According to r²SCAN, Au at the Cu(111)/α-quartz SiO2(0001) coincidence interface with O-terminated SiO2 (most stable site, solute coverage 1 atom per 0.66 nm², 4:1 coincidence cell, 0° rotation, SiO2 strained 2.8% and 2.8%) (remark: an idealized interface, with no sites tried inside the SiO2) has a shortest Au-Cu distance from the solute of 2.53 Å, a shortest Au-O distance from the solute of 3.12 Å, a Bader charge of the Au solute of -0.50 e and a Voronoi volume of the Au solute of 14.3 Å³.